Calculated properties

Task: estimate the ωB97X-D3(BJ) result for the gas-phase Ta(CH₃)₃Cl₂ + AlH₃ ligand-exchange product complex before dissociation into TaH(CH₃)₃Cl and AlH₂Cl (total electron spin 0).
Answer: interatomic distance R(Ta-Cl) for the bond cleaved during the reaction 3.94 Å, Mayer bond index of the Ta-Cl bond that the reaction cleaves 0.04, interatomic distance R(Al-H) for the bond cleaved during the reaction 1.68 Å, Mayer bond index of the Al-H bond that the reaction cleaves 0.44, Ta–H distance (bond formed in the reaction) 1.91 Å and Mayer bond order of the Ta–H bond formed in the reaction 0.48

Q: What does ωB97X-D3(BJ) give for the gas-phase formation of TaClI₄ and HI from TaI₅ and HCl by protonolysis?
A: The newly formed Ta–Cl bond distance in product 1 is 2.31 Å, the Ta-Cl Mayer BO (bond formed, product 1) is 1.17, the Hirshfeld charge q(Ta) in the first product is 0.38 e, the new H–I bond length in the second product is 1.61 Å and the second-product Mayer bond order for the newly created H–I bond is 0.99.

Q: What does ωB97X-D3(BJ) give for the transition state of the gas-phase abstraction TaCl5 + CH3 → TaCl4 + CH3Cl (doublet path)?
A: The breaking Ta–Cl bond length is 2.34 Å, the Mayer bond order of the scissile tantalum–chlorine bond is 1.01, the forming C–Cl bond length is 2.31 Å and the Mayer bond order of the incipient C···Cl bond is 0.33.

Task: estimate the ωB97X-D3(BJ) result for the transition state of the gas-phase silylation TaCl5 + Si2Cl6 → Ta(SiCl3)Cl4 + SiCl4 (singlet path).
Answer: breaking Ta–Cl bond length 2.68 Å, Mayer bond order of the scissile tantalum–chlorine bond 0.41, scissile Si–Si bond length 2.69 Å, Mayer bond order (MBO) of the Si–Si bond being broken 0.53, forming Ta–Si bond length 3.24 Å and Mayer bond order of the incipient Ta···Si bond 0.20

Task: estimate the ωB97X-D3(BJ) result for the gas-phase silylation TS for TaCl₅ + SiH₂Cl₂ → Ta(SiHCl₂)Cl₄ + HCl (singlet PES).
Answer: breaking Ta–Cl bond length 2.70 Å, Mayer bond order of the scissile tantalum–chlorine bond 0.47, breaking H–Si bond length 1.97 Å, Mayer bond order of the scissile hydrogen–silicon bond 0.17, forming Ta–Si bond length 2.75 Å and Mayer bond order of the incipient Ta···Si bond 0.72

Task: estimate the ωB97X-D3(BJ) result for the entrance-channel complex of the gas-phase TaCl₅ + Al(C₂H₅)₃ → Ta(C₂H₅)Cl₄ + Al(C₂H₅)₂Cl exchange reaction (total electron spin 0).
Answer: interatomic distance R(Ta-Cl) for the bond cleaved during the reaction 2.42 Å, Mayer bond index of the Ta-Cl bond that the reaction cleaves 0.84, interatomic distance R(Al-C) for the bond cleaved during the reaction 2.00 Å, Mayer bond index of the Al-C bond that the reaction cleaves 0.86, Ta–C distance (bond formed in the reaction) 2.67 Å and Mayer bond order of the Ta–C bond formed in the reaction 0.32

Task: estimate the ωB97X-D3(BJ) result for gaseous TaClBr3 (name: tribromochlorotantalum).
Answer: d(Ta–Cl) 2.271 Å, Ta–Br interatomic distance (central atom to ligand) 2.415 Å, minimum Br-Ta-Br angle 105 degrees, maximum Br-Ta-Br angle 118 degrees, minimum Br-Ta-Cl angle 105 degrees and largest ∠Br–Ta–Cl 120 degrees

Task: estimate the PBE0-D3(BJ) result for gaseous TaCl3 (remark: a ground state's spin is unsure).
Answer: coordination bond length Ta-Cl, central atom to ligand 2.247 Å, intrinsic atomic orbital charge on the central Ta 0.83 e and net Bader charge on the Ta center 1.73 e